Calculated properties

* WTeO6 (space group P4mm): PBE K0 178 GPa